Computed values

[r²SCAN+rVV10] NH4F (space group P-43m): elastic stiffness C11 = 97.3 GPa, elastic stiffness C12 = 36.6 GPa, elastic stiffness C44 = 25.6 GPa
[r2SCAN] monoclinic rubidium oxalate (space group P21/c, No. 14): elastic stiffness C11 = 42.2 GPa, elastic stiffness C12 = 18.3 GPa, elastic stiffness C13 = 15.6 GPa, elastic stiffness C22 = 37.9 GPa, elastic stiffness C23 = 18.1 GPa, elastic stiffness C33 = 52.1 GPa
[r2SCAN] monoclinic La3Ni2Si4 (space group C2/m, No. 12): elastic stiffness C11 = 155 GPa, elastic stiffness C12 = 66.6 GPa, elastic stiffness C13 = 53.0 GPa, elastic stiffness C22 = 161 GPa, elastic stiffness C23 = 67.4 GPa, elastic stiffness C33 = 161 GPa
[r2SCAN] tetragonal CaYMg2Au4 (space group P4/mmm, No. 123): elastic stiffness C11 = 96.4 GPa, elastic stiffness C12 = 71.1 GPa, elastic stiffness C13 = 62.5 GPa, elastic stiffness C33 = 101 GPa, elastic stiffness C44 = 12.3 GPa, elastic stiffness C66 = 21.2 GPa
[r2SCAN] rhombohedral BaAu6Si (space group R-3m, No. 166): elastic stiffness C11 = 145 GPa, elastic stiffness C12 = 85.8 GPa, elastic stiffness C13 = 67.9 GPa, elastic stiffness C33 = 108 GPa, elastic stiffness C44 = 7.9 GPa, elastic stiffness C14 = 1.3 GPa
[r2SCAN] rhombohedral Mn3FeSi4 (space group R3, No. 146): elastic stiffness C11 = 332 GPa, elastic stiffness C12 = 111 GPa, elastic stiffness C13 = 122 GPa, elastic stiffness C33 = 343 GPa, elastic stiffness C44 = 120 GPa, elastic stiffness C14 = 16.7 GPa
[r²SCAN+rVV10] triclinic C6H12CaN4O9S2 (space group P-1, No. 2): elastic stiffness C24 = -5.0 GPa, elastic stiffness C25 = -1.8 GPa, elastic stiffness C26 = -4.5 GPa, elastic stiffness C34 = 1.1 GPa, elastic stiffness C35 = -3.9 GPa, elastic stiffness C36 = -1.2 GPa
[r²SCAN+rVV10] monoclinic InAlTe3 (space group Cc, No. 9): elastic stiffness C11 = 52.2 GPa, elastic stiffness C12 = 16.5 GPa, elastic stiffness C13 = 9.9 GPa, elastic stiffness C22 = 44.0 GPa, elastic stiffness C23 = 13.5 GPa, elastic stiffness C33 = 63.1 GPa
[r2SCAN] Ti3MoIn2 (space group Cmmm): elastic stiffness C11 = 230 GPa, elastic stiffness C12 = 53.6 GPa, elastic stiffness C13 = 104 GPa, elastic stiffness C22 = 233 GPa, elastic stiffness C23 = 107 GPa, elastic stiffness C33 = 159 GPa
[r2SCAN] monoclinic Mn5Si (space group C2/m, No. 12): elastic stiffness C46 = 14.0 GPa
[r2SCAN] monoclinic BaScBS4 (space group P21/m, No. 11) (remark: elastically unstable): elastic stiffness C44 = 27.5 GPa, elastic stiffness C55 = 26.8 GPa, elastic stiffness C66 = -20.9 GPa, elastic stiffness C15 = -22.4 GPa, elastic stiffness C25 = 0.6 GPa, elastic stiffness C35 = 0.7 GPa
[r2SCAN] Mg3Al (space group Pm-3m): elastic stiffness C11 = 78.3 GPa, elastic stiffness C12 = 33.4 GPa, elastic stiffness C44 = 31.9 GPa
[r2SCAN] Ca4Ni2CuC5 (space group C2/m): elastic stiffness C46 = 1.0 GPa
[r2SCAN] hexagonal Ti3Co2Zn3 (space group P-62m, No. 189): elastic stiffness C11 = 223 GPa, elastic stiffness C12 = 103 GPa, elastic stiffness C13 = 91.1 GPa, elastic stiffness C33 = 200 GPa, elastic stiffness C44 = 51.6 GPa
[r2SCAN] Mg4MnPt5 (space group P4/mmm): elastic stiffness C11 = 251 GPa, elastic stiffness C12 = 67.4 GPa, elastic stiffness C13 = 120 GPa, elastic stiffness C33 = 185 GPa, elastic stiffness C44 = 91.3 GPa, elastic stiffness C66 = 64.3 GPa
[r2SCAN] orthorhombic ErCuS2 (space group Pnma, No. 62): elastic stiffness C11 = 118 GPa, elastic stiffness C12 = 49.0 GPa, elastic stiffness C13 = 63.5 GPa, elastic stiffness C22 = 141 GPa, elastic stiffness C23 = 51.2 GPa, elastic stiffness C33 = 142 GPa